Calculated properties

Cr₂U₂C₃ (C2/m, monoclinic), wavelength: 633, thickness: 10 / PBEsol / CIE 1976 colour parameter b* 3 / C* 3 / integrated solar absorptance A_sol of an optically flat surface 40 % / T_vis (daylight, 10 nm thick film) 17 % / bandwidth of hyperbolic dispersion 0.00 eV / reflectivity difference ΔR between polarisations at λ = 633 nm 12 points
Zn₂CdO₃ (Cc, monoclinic) / phonons at Γ and the response to a field (r2SCAN) / AMSET input static dielectric constant ε_0 10.8 / effective PO phonon energy ħω_PO 62 meV
In(TeO3)Br (Pmn21) / r2SCAN / net magnetization 0.00 Bohr magnetons per atom
BeHf₃BN₂ (R3m, rhombohedral) / r2SCAN / volume 11.3 Å^3/atom
Cs₂NbO₂F₅(100) surface (Fmm2, orthorhombic) / r2SCAN+rVV10 / VBM depth below vacuum 5.60 eV
V3ON (R-3) / r2SCAN / mass per unit volume 6.11 g/cm³ / formation energy with respect to competing phases 198 meV atom⁻¹ / cohesive energy 5.69 eV atom⁻¹ / DOS(E_F) 0.50 per eV per atom
ZrIr (Cmcm) / r2SCAN / shear modulus G 70 GPa / elastic modulus 188 GPa
Ag₂SiTe₂Se (Cmc2₁, orthorhombic) / HSE06 / calculated bandgap energy 1.11 eV
Cs₂KScB₂O₆ (P2₁, monoclinic), temperature: 300 / r2SCAN / lattice thermal conductivity along [001] at 300 K obtained by solving the BTE with r2SCAN force constants 0.64 W/mK
ZnSc₂B₆ (P6/mmm, hexagonal) / PBEsol / formation energy -0.51 eV atom⁻¹
MgCu₂O₄ (I4₁/a, tetragonal) / r2SCAN+U / shear modulus G 71 GPa / elastic modulus 182 GPa
Nb₁₆Ca₁₂Ba₃RbO₄₈ (Pmmm, orthorhombic) / r2SCAN / volume 12.6 Å^3/atom